Calculated properties

At the DFT (r2SCAN) level, an ordered alloy with Si on 1 of 8 As sites in GaAs (F-43m) (neutral Ga8As7Si cell of symmetry F-43m, in tension along [111], other stresses relaxed) shows a transverse strain (perpendicular to the load and to [1-10], at 15% tensile strain) of -1.9 %, a transverse strain (perpendicular to the load and to [1-10], at 16.6% tensile strain) of -2.0 %, a transverse strain (perpendicular to the load and to [1-10], at 17.5% tensile strain) of -1.9 %, a transverse strain (perpendicular to the load and to [1-10], at 18.8% tensile strain) of -1.9 % and a transverse strain (perpendicular to the load and to [1-10], at 20% tensile strain) of -1.9 %.
According to DFT (r2SCAN), TaN (Fm-3m) (in tension along [111], other stresses relaxed) (remark: in r2SCAN the structure is unstable, or nearly so, even before it's strained) has a transverse strain (along [1-10], at 60% tensile strain) of -8.9 %.